| Formula | Symmetry | Case | Theory | Remark | Result |
|---|---|---|---|---|---|
| 3C-silicon carbide | - | substitutional F on the C site, in its lowest form at each charge | r2SCAN | not checked against measurements | ΔV_rel (q = +1, EF = EV) 4.7 Å³; relaxation volume of the defect with charge +1, electron chemical potential at the CBM 4.3 Å³; lowest (most negative or least positive) strain derivative of the formation energy among defect orientations, (001) biaxial tension, charge state +1, Fermi level at the valence band maximum -176 meV/%; largest (most positive) strain derivative of the formation energy among defect orientations, (001) biaxial tension, charge state +1, Fermi level at the valence band maximum 81 meV/%; rate of change of the formation energy with uniaxial-stress tensile strain along [110], q = +1, Fermi energy at the valence band edge, lowest value over orientations -93 meV/%; formation energy change per unit tensile strain under [110] uniaxial stress, highest value over orientations, q = +1, EF at the valence band maximum 91 meV/% |
| wurtzite AlN | P63mc | Sr on Al's site, in its lowest form at each charge | DD-r²SCAN | not checked against measurements | relaxation volume ΔV_rel of the 0 charge state 16.2 Å³; dE_f/dε for biaxial strain in the (001) plane, tension positive, q = 0 -359 meV/%; minimum ∂E_form/∂ε over orientations, uniaxial tension along [100] with lateral relaxation, charge state 0 -135 meV/%; rate of change of the formation energy with uniaxial-stress tensile strain along [100], q = 0, highest value over orientations -114 meV/% |
| InGaZnO4 (IGZO) | #10 | Zn-on-Ga antisite, with its cations ordered, in its lowest form at each charge | HSE06 | not checked against measurements | ΔV_rel (q = -1, EF = EV) 2.0 Å³; relaxation volume of the defect with charge -1, electron chemical potential at the CBM -1.7 Å³; linear strain dependence of the formation energy under in-plane biaxial tension on (001), defect charge -1, Fermi level pinned at the valence band edge -86 meV/%; formation energy strain slope, uniaxial tension ∥ [100], q = -1, EF − E_VBM = 0 -11 meV/% |
| monoclinic zirconia | #14 | O vacancy defect complexed with substitutional Si on the Zr site, in its lowest form at each charge | r2SCAN | not checked against measurements | ΔV_rel (q = +2, EF = EV) -1.6 Å³; relaxation volume of the defect with charge +2, electron chemical potential at the CBM -1.4 Å³; linear strain dependence of the formation energy under in-plane biaxial tension on (001), defect charge +2, Fermi level pinned at the valence band edge 207 meV/%; formation energy strain slope, uniaxial tension ∥ [100], q = +2, EF − E_VBM = 0 67 meV/% |
| quartz (silica) | #154 | substitutional F on the O site complexed with substitutional As on the Si site, in its lowest form at each charge | DD-r²SCAN | not checked against measurements | ΔV_rel (q = -2, EF = EV) 11.2 Å³; relaxation volume of the defect with charge -2, electron chemical potential at the CBM -30.2 Å³; linear strain dependence of the formation energy under in-plane biaxial tension on (001), defect charge -2, Fermi level pinned at the valence band edge -86 meV/%; rate of change of the formation energy with uniaxial-stress tensile strain along [100], q = -2, Fermi energy at the valence band edge, lowest value over orientations -73 meV/%; formation energy change per unit tensile strain under [100] uniaxial stress, highest value over orientations, q = -2, EF at the valence band maximum 6 meV/% |
| m-hafnium oxide | - | substitutional N on the O site, in its lowest form at each charge | r2SCAN | not checked against measurements | ΔV_rel (q = -1, EF = EV) 3.2 Å³; relaxation volume of the defect with charge -1, electron chemical potential at the CBM 2.4 Å³; linear strain dependence of the formation energy under in-plane biaxial tension on (001), defect charge -1, Fermi level pinned at the valence band edge -55 meV/%; formation energy strain slope, uniaxial tension ∥ [100], q = -1, EF − E_VBM = 0 -59 meV/% |
| Si (silicon) | - | substitutional N impurity complexed with a substitutional B impurity, in its lowest form at each charge | HSE06 | - | ΔV_rel (q = -1, EF = EV) -31.2 Å³; relaxation volume of the defect with charge -1, electron chemical potential at the CBM -28.3 Å³; linear strain dependence of the formation energy under in-plane biaxial tension on (001), defect charge -1, Fermi level pinned at the valence band edge 240 meV/%; rate of change of the formation energy with uniaxial-stress tensile strain along [110], q = -1, Fermi energy at the valence band edge, lowest value over orientations 34 meV/%; formation energy change per unit tensile strain under [110] uniaxial stress, highest value over orientations, q = -1, EF at the valence band maximum 190 meV/% |
| monoclinic gallium oxide | - | Ga self-interstitial, in its lowest form at each charge | DD-r²SCAN | not checked against measurements | ΔV_rel (q = +1, EF = EV) 18.7 Å³; relaxation volume of the defect with charge +1, electron chemical potential at the CBM 25.9 Å³; linear strain dependence of the formation energy under in-plane biaxial tension on (001), defect charge +1, Fermi level pinned at the valence band edge -318 meV/%; formation energy strain slope, uniaxial tension ∥ [100], q = +1, EF − E_VBM = 0 -112 meV/% |